First-principles data

According to RPBE//r2SCAN+rVV10, the reaction SiF4(g) → SiF3* + F* (dissociative adsorption) at the two atoms of one dimer (bare Si and bare Si) on otherwise Cl-passivated Si(001)-(2 × 1) surface (simulation box cross-sectional area: 2.36 nm2) (remark: not checked against measurements) has a reactant Ead (negative for exothermic adsorption) of 0.12 eV and a ΔE_rxn (separated reactants → product) of -1.01 eV.
According to r2SCAN+rVV10, the ligand transfer F* + SiHCl(CH3)2 → Cl* + SiHF(CH3)2, which hands Cl to a top Hf atom (originally bonded to 5 F and 3 O) on m-HfO2(-111) fluorinated to 18.3 F per nm² (periodic surface cell, 1.31 nm² in area) (remark: not checked against measurements; the starting site has a lower form; the surface is metastable, as it has a lower form) has a binding energy of the reactant on the surface before reaction (negative if bound) of -0.66 eV and a final-state energy before desorption, relative to the separated reactants of 0.49 eV.
At the r2SCAN+rVV10 level, the ligand transfer F* + AlCl(CH3)2 → CH3* + AlFCl(CH3), which hands CH3 to a top Ga atom (originally bonded to 3 F and 2 O; already with 1 CH3 in place of as many F) on fluorinated β-Ga2O3(010), θ(F) = 11.6 nm⁻² (periodic surface cell, 1.37 nm² in area) (remark: not checked against measurements; the surface is metastable, as it has a lower form) shows a binding energy of the reactant on the surface before reaction (negative if bound) of -2.20 eV and a final-state energy before desorption, relative to the separated reactants of -0.77 eV.
At the ωB97M-V//r2SCAN+rVV10 level, the etch step (*O)2SiF2 + H2O(g) → (*O)SiF2(OH) + *OH (H2O breaking the Si-O back bond; once the site has reacted with 1 HF) on a-SiO2 surface, OH coverage 4.1 nm⁻² (reactant-state bonds at one Si centre: r(Si–F) = 1.57/1.57 Å, r(Si–O) = 1.61/1.61 Å, cell area = 1.45 nm²) (remark: not checked against measurements; one patch of a glass that a learned potential made; one site of one small amorphous model; the surface is metastable, as it has a lower form) shows a binding energy of the reactant on the surface before reaction (negative if bound) of -0.73 eV, a ΔE from the separated reactants to the product of -0.36 eV and a lowest reaction energy found among the sites, separated reactants to product of -0.51 eV.
According to r2SCAN+rVV10, the reaction PH3(g) → PH2* + H* (dissociative adsorption; PH2 goes to the Si atom and H to the As atom) at the two atoms of one dimer (bare Si and bare As) on unpassivated, adsorbate-free Si(001) surface, 2×1 (slab model with a 2.36 nm² lateral cell) (remark: not checked against measurements; the adsorbed state is at another site) has a pre-reaction adsorption energy, negative when bound of -1.31 eV.
According to rev-vdW-DF2//r2SCAN+rVV10, the etch step (*GeH)(*Si)2SiH + HF(g) → (*GeH)(*Si)SiHF + *SiH (HF breaking the Si-Si back bond) on dimerized Si0.5Ge0.5(100)-(2×1) with all dimer atoms singly capped by hydrogen (silicon atom with starting bonds of 1.49 Å to hydrogen, 2.35 and 2.36 Å to silicon and 2.46 Å to germanium, losing the 2.36 Å bond, 1.22 nm² simulation cell) (remark: not checked against measurements; one random arrangement of the alloy) has an initial-state adsorption energy Ead (negative for binding) of -0.21 eV and a reaction energy ΔEr (product relative to isolated reactants) of -0.53 eV.
At the r2SCAN+rVV10 level, the reaction HfCl4 → HfCl3* + Cl* (dissociative adsorption) on bare GaAs(110) (1.35 nm² cell) (remark: not checked against measurements) shows a pre-reaction adsorption energy, negative when bound of -1.18 eV and a ΔE_rxn from the separated reactants to the product of -0.79 eV.
According to HSE06-D3(BJ)//r2SCAN+rVV10, the etch step PF3(g) → F (on 1 Ga) + PF2 (on 1 Ga and 1 N) (PF3 breaking its P-F bond) on bare GaN(10-10) (0.99 nm² cell) (remark: not checked against measurements; the path starts from an adduct) has an initial-state adsorption energy Ead (negative for binding) of -0.74 eV.
At the ωB97M-V//r2SCAN+rVV10 level, the reaction N-H* + SiCl4 → N-SiCl3* + HCl (first ligand exchange) on β-Si3N4(0001) terminated with 6.0 NH2 and 6.0 NH groups per nm² (slab model with a 1.50 nm² lateral cell) (remark: not checked against measurements) shows a pre-reaction adsorption energy, negative when bound of -0.45 eV, an energy of the separated products relative to the separated reactants of -0.37 eV, a product-complex energy relative to the separated reactants (products adsorbed, not yet desorbed) of -0.30 eV and an energy cost of desorbing the gaseous product from the surface of -0.07 eV.
According to ωB97M-V//r2SCAN+rVV10 with a CCSD(T) cluster correction, the reaction Ge2H6(g) → GeH3* + GeH3* (dissociative adsorption; GeH3 goes to the Si atom and GeH3 to the C atom) at the two atoms of one dimer (bare Si and bare C) on H-terminated Si(001)-(2×1) except at the reaction site (slab model with a 2.36 nm² lateral cell) (remark: not checked against measurements) has a pre-reaction adsorption energy, negative when bound of -0.34 eV.
According to r2SCAN+rVV10, the reaction OH* + EtSH → SEt* + H2O (surface group's replacement) on hydroxylated wurtzite ZnO(0001), with 5.6 bridging OH per nm² (1.08 nm² cell) (remark: not checked against measurements; the polar slab has an unscreened field) has a pre-reaction adsorption energy, negative when bound of -0.70 eV.
At the RPBE//r2SCAN+rVV10 level, the reaction AsH3(g) → AsH2* + H* (dissociative adsorption) at the two atoms of one dimer (bare Ge and bare Ge) on otherwise Cl-covered Ge(001)-2×1 (2.56 nm² cell) (remark: not checked against measurements) shows a pre-reaction adsorption energy, negative when bound of -0.55 eV and a ΔE_rxn from the separated reactants to the product of -1.06 eV.
At the ωB97M-V//r2SCAN+rVV10 level, the reaction Ga(C2H5)3(g) → Ga(C2H5)2* + C2H5* (dissociative adsorption; Ga(C2H5)2 goes to the N rest atom and C2H5 to the Al adatom) at an adatom and the nearest rest atom (bare Al and bare N) on clean AlN(000-1) with a 2×2 Al-adatom reconstruction (slab model with a 1.00 nm² lateral cell) (remark: not checked against measurements) shows a pre-reaction adsorption energy, negative when bound of -3.13 eV and a ΔE_rxn from the separated reactants to the product of -4.18 eV.
At the r2SCAN+rVV10 level, the reaction O-H* + Zr(NMe2)4 → O-Zr(NMe2)3* + HNMe2 (first ligand exchange) on OH-terminated α-Al2O3(0001) with a bridging-OH coverage of 15.3 per nm² (slab model with a 1.37 nm² lateral cell) (remark: not checked against measurements) shows a pre-reaction adsorption energy, negative when bound of -1.37 eV, an energy of the separated products relative to the separated reactants of -2.11 eV and a product-complex energy relative to the separated reactants (products adsorbed, not yet desorbed) of -2.00 eV.
According to rev-vdW-DF2//r2SCAN+rVV10, the reaction Ge2H6(g) → GeH3* + GeH3* (dissociative adsorption) at the two atoms of one dimer (bare Si and bare Si) on Si(001)-(2×1) with spectator H adatoms and a single Sb atom buried directly below the reaction site (slab model with a 2.36 nm² lateral cell) (remark: not checked against measurements) has a pre-reaction adsorption energy, negative when bound of -0.42 eV and a ΔE_rxn from the separated reactants to the product of -1.63 eV.
At the rev-vdW-DF2//r2SCAN+rVV10 level, the reaction Mg(C5H5)2(g) → MgC5H5* + C5H5* (dissociative adsorption; MgC5H5 goes to the As atom and C5H5 to the Al atom) at two bonded surface atoms (bare Al and bare As) on clean (110)-oriented AlAs surface (slab model with a 1.36 nm² lateral cell) (remark: not checked against measurements) shows a pre-reaction adsorption energy, negative when bound of -1.07 eV and an energy of the product at the best site found, relative to the separated reactants of -0.97 eV.
At the rev-vdW-DF2//r2SCAN+rVV10 level, the ligand transfer F* + BCl3 → Cl* + BFCl2, which hands Cl to a top In atom (originally bonded to 6 F) on InF3 (01-12) surface (periodic surface cell, 1.17 nm² in area) (remark: not checked against measurements) shows a binding energy of the reactant on the surface before reaction (negative if bound) of -0.98 eV, a ΔE (separated reactants → separated products) of -0.90 eV, a final-state energy before desorption, relative to the separated reactants of -1.11 eV and a desorption energy of the gaseous reaction product of 0.21 eV.
According to HSE06-D3(BJ)//r2SCAN+rVV10, the reaction CH3(g) + H* → CH4(g) (abstraction by a radical) at a surface P atom on H-covered InP(001)-2×2 (1 H atom per dimer, A_cell = 1.39 nm²) (remark: not checked against measurements) has a pre-reaction adsorption energy, negative when bound of -0.17 eV, an energy of the separated products relative to the separated reactants of -1.38 eV, a product-complex energy relative to the separated reactants (products adsorbed, not yet desorbed) of -1.61 eV and an energy cost of desorbing the gaseous product from the surface of 0.23 eV.